restructured amorphous InGaZnO4 surface bearing OH groups following uptake of 0.9 HF per nm², 1.16 nm² slab cell by r2SCAN+rVV10 (remark: one patch of a glass that a learned potential made) => mean QTAIM (Bader) atomic charge of added H bonded to 1 O 0.61 e, mean H-O bond length for added H bonded to 1 O 0.962 Å
hexagonal zinc(II) oxide (P63mc), glide on (10-10) with slip vector 1/3[-12-10], cut through the narrow interlayer gap, 0.93 Å wide by LDA on r2SCAN geometries (remark: not checked against measurements) => γus (normal relaxation only) 1735 mJ/m²
(2×1)-reconstructed Si0.5Ge0.5(100) with each dimer atom capped by one H, reaction PCl3 → PCl2* + Cl* (opening one of the surface's Si-Ge bonds), in-plane cell area 1.22 nm² by r2SCAN+rVV10 (remark: this method missed its lab check on barriers; a lower path may exist; one random arrangement of the alloy) => activation barrier relative to the adsorbed state 1.31 eV, TS energy relative to separated reactants 0.98 eV
gaseous AlMe2(NHtBu), name: (tert-butylamido)dimethylaluminium by ωB97M-V//ωB97X-D3(BJ) => weight of N-centered 2p orbitals in the vertical-ionization hole orbital 75 %, weight of C-centered 2p orbitals in the vertical-ionization hole orbital 12 %, weight of Al-centered 3p orbitals in the vertical-ionization hole orbital 7 %, root-mean-square radius of the orbital emptied on vertical ionisation 1.5 Å
TiSi2(001) (Strukturbericht C54, clean surface), N atom (bonded to 3 C, and to Ti of the surface) of intact adsorbed NMe3, areal coverage of 0.64 per square nanometer by r2SCAN ΔSCF on r2SCAN+rVV10 geometries (remark: not checked against measurements; the thin slab distorts; the surface is metastable, as it has a lower form) => core-level N 1s binding-energy shift (relative to N bonded to 3 C in gaseous NMe3, after adding the adsorbate-free surface's work function) -0.22 eV, initial-state part of the N 1s shift (relative to N bonded to 3 C in gaseous NMe3, after adding the adsorbate-free surface's work function) 2.08 eV, final-state (screening) part of the N 1s shift (relative to N bonded to 3 C in gaseous NMe3, after adding the adsorbate-free surface's work function) -2.30 eV
MoOI3* on Si-precovered Mo(110), 14.3 Si nm⁻², slab cell with a surface area of 1.12 nm² by RPBE//rev-vdW-DF2 (remark: the same calculation in rev-vdW-DF2 missed its lab check on clean surfaces) => energy of adsorption (negative = exothermic) -1.31 eV
oxidation of the Si–Si bond in the silicon cluster model SiH(OH)2–SiH3 by aqueous peracetic acid, multistep oxidation in 1 M etchant with 3 extra explicit solvent waters by ωB97M-V/C-PCM//B3LYP-D4 (remark: this method missed its lab check) => Gibbs free energy barrier at 25 °C (largest rise from the reactants or any preceding minimum) 80.5 kJ/mol, decadic logarithm of the Eyring–Polanyi rate per bond in s⁻¹ at 25 °C with etchant at 1 mol dm⁻³ -1.3
organosilicate glass (SiCOH) with CH2 as a quarter of its bridges (modelled as Si32C16O48H32), reaction Si-O + NH3 → Si-NH2 + H-O of one molecule with one Si-O bond, at one 1.62 Å bond picked for a low product, with the attacked Si bonded to 4 O, and the leaving O to 2 Si at an angle of 131° to the bond by PBE0-D3(BJ) on r2SCAN+rVV10 geometries (remark: the same calculation in r2SCAN+rVV10 missed its lab check on reaction energies; the glass is a bond-switching model) => energy of the product minus that of the free molecule plus the empty glass 0.16 eV
gaseous IrO2⁻, singlet, anion of: iridium dioxide by ωB97X-D3(BJ) => Hirshfeld partial charge on iridium -0.16 e, Hirshfeld (stockholder) charge of each O atom -0.42 e
gas-phase ion-pair formation e⁻ + P(tBu)Cl2 → PCl2⁻ + tBu⁺ + e⁻ by ωB97M-V//ωB97X-D3(BJ) (remark: not checked against measurements) => 0 K thermochemical threshold energy 7.78 eV
Re adatom on free-standing 1L 1H-MoSe2 with one V_Mo point defect by rev-vdW-DF2 on r2SCAN+rVV10 geometries (remark: the same calculation in r2SCAN+rVV10 missed its lab check) => relative energy of the deepest site (zero: adatom on pristine sheet) -10.63 eV
bare (111)-oriented rhodium surface, C atom (bonded to H, 2 C and Ru; C-C 1.45 to 1.46 Å, C-Ru 2.09 Å) of intact adsorbed Ru(EtCp)2, areal coverage of 1.01 per square nanometer by r2SCAN ΔSCF on r2SCAN+rVV10 geometries (remark: not checked against measurements; partly dissociated, with a bond stretched by over 18%) => C 1s XPS chemical shift vs. C bonded to H, 2 C and Ru in the free Ru(EtCp)2 molecule (non-hydrogen neighbours at 1.43, 1.43 and 2.18 Å), after addition of the work function of the adsorbate-free surface -0.56 eV, initial-state part of the C 1s shift (relative to C bonded to H, 2 C and Ru in gaseous Ru(EtCp)2, 1.43, 1.43 and 2.18 Å from its heavy neighbours, after adding the adsorbate-free surface's work function) 1.58 eV, final-state (screening) part of the C 1s shift (relative to C bonded to H, 2 C and Ru in gaseous Ru(EtCp)2, 1.43, 1.43 and 2.18 Å from its heavy neighbours, after adding the adsorbate-free surface's work function) -2.14 eV
Sm-doped tetragonal (P42/nmc) ZrO2 with Sm on 18.8% of cation sites and compensating vacancies on 4.69% of O sites, zero pressure, one Zr26Sm6O61 SQS by r2SCAN+rVV10 (remark: not checked against measurements; the tetragonal cell is distorted, and is tetragonal only on average; nearer to cubic than to tetragonal) => shortest pseudocubic lattice parameter 5.167 Å, length of the middle pseudocubic axis 5.175 Å, longest pseudocubic axis 5.179 Å
aqueous conversion of [TiF(H2O)5]²⁺ (octahedral, doublet) to [TiF(H2O)6]²⁺ (pentagonal bipyramidal, doublet), reaction balanced with liquid water by LC-ωPBE-D3(BJ)/SMD//B3LYP-D4 with no outer waters (remark: not checked against measurements) => ΔG° at 25 °C 37.0 kJ/mol
perovskite cell of 4 SrTiO3 units with 3 of its strontium atoms replaced by barium, lowest arrangement found, (111) film at -2% biaxial strain, space group Pm, pseudocubic axes a ≤ b ≤ c, single domain at 0 K and fixed strain by r2SCAN+rVV10 with PBEsol's Born charges and ε∞ (remark: this method missed its lab check; functionals disagree over twofold along one direction; functionals disagree on how polar it is; for one orientation of the dopants; the cell is polar, so this may be a frozen ferroelectric's response; omits the quantum motion that keeps real SrTiO3 non-polar) => average static dielectric constant 90.6, out-of-plane static κ 70.0, zero-frequency relative permittivity along a 93.5, static dielectric constant along b 89.2, c-axis static dielectric constant 89.2
the reaction Ru(acac)3* → Ru(acac)2* + acac* on Ru(0001) precovered with 1.3 acac per nm², 1.59 nm² cell, acac: acetylacetonate by rev-vdW-DF2 (remark: this method missed its lab check on clean surfaces' barriers; the barrier may be too high, as the path starts above the reactants' lowest state; DFT didn't follow the whole path; the clean surface's value is doubtful) => coverage-induced shift of the transition-state energy from its clean-surface value, both relative to the gas phase 1.26 eV
H3PO4-promoted aqueous-phase hydrolysis of the Si-N linkage in the Si(NH2)3-NHSi(CH3)3 cluster representing SiCN, 3 additional explicit H₂O, etchant at 1 mol L⁻¹, associative reaction path by r2SCAN-D4/SMD//B3LYP-D4 (remark: this method missed its lab check; the change with temperature is unreliable; the vibrations don't confirm a saddle; probably overstates the barrier, as another protonated group would leave first; ωB97M-V's Si-N barriers are far below those from measured etch rates) => decadic logarithm of the Eyring–Polanyi rate per bond in s⁻¹ at 80 °C with etchant at 1 mol dm⁻³ 0.2, decadic logarithm of the Eyring–Polanyi rate per bond in s⁻¹ at 160 °C with etchant at 1 mol dm⁻³ 2.7
interstitial O in amorphous In-Ga-Zn-O with an In:Ga:Zn atomic ratio of 2:1:1, at a site where it rests at charge 0 as a peroxide ion, with O bonded to In at 2.19 Å, In at 2.19 Å, and O bonded to Zn at 1.94 Å, Zn at 2.04 Å, Fermi level at the conduction band minimum, against ½O2 by HSE06 (relaxed in HSE06) (remark: a learned potential made the glass; not checked against measurements, and a related check on crystals missed; one site in one model) => defect formation energy, q = 0 0.84 eV, defect formation energy, q = -1 0.22 eV, defect formation energy, q = -2 -1.08 eV
gas-phase reaction Ru(EtCp)(dmpd) → Ru(dmpd) + EtCp, dmpd: 2,4-dimethylpentadienyl by PBE0-D3(BJ) => shortest Ru-C bond length to the leaving ligand in the reactant 2.184 Å, max. Ru-C bond length, leaving ligand in reactant 2.214 Å, total Wiberg-Mayer bond order to the leaving ligand 1.52, net charge on the dissociating ligand in the undissociated reactant from Bader analysis -0.28 e, unrelaxed electronic dissociation energy 569 kJ/mol
perovskite BaZrO3, (001) film at 0% biaxial strain, space group C2/m by PBEsol (remark: not checked against measurements; its symmetry isn't settled) => elastic strain energy relative to the stress-free state 0.3 meV per formula unit, in-plane stress (σxx + σyy)/2 (tensile positive) 0.4 GPa
3C-silicon carbide, selenium replacing carbon, defect charge +1, spin moment 1 μB, phonon-electron scattering not included by PBEsol (partly with r2SCAN force constants) + T-matrix and Boltzmann transport (remark: the same calculation in r2SCAN missed its lab check on dopants that give free carriers; the defect's scattering is probably a little low; leaves out scattering by the defect's spin or reorientation; may not be converged in the phonon mesh; rough, as it's largely extrapolated to long waves) => lattice thermal conductivity at room temperature for a defect concentration of 1 × 10²¹ cm⁻³ 74.8 W m-1 K-1
rhombohedral Zn7Nb6 (R-3m), structure optimized with r2SCAN by r²SCAN => Fermi velocity averaged over the Fermi surface 3.43 ×10⁵ m/s
fluorinated (111)-oriented slab of bixbyite In2O3 with 3.4 × 10¹⁴ fluorine atoms per cm², reaction In* + 3 F* + 3 CH3OH(g) → In vacancy + In(OCH3)3(g) + 3 HF(g) at a top In atom (originally bonded to 3 O and 3 F), 1.78 nm² slab cell by ωB97M-V//r2SCAN+rVV10 (remark: r2SCAN+rVV10 missed its lab check on which materials etch) => energy of the overall reaction per atom removed 7.76 eV
C15 Cr2Ti by r²SCAN (remark: not checked against measurements) => Ti p contribution to the projected density of states at the Fermi level 1 %, Ti d contribution to the projected density of states at the Fermi level 22 %, Cr-s fraction of the projected DOS at the Fermi energy 6 %, Cr p contribution to the projected density of states at the Fermi level 5 %, Cr d contribution to the projected density of states at the Fermi level 66 %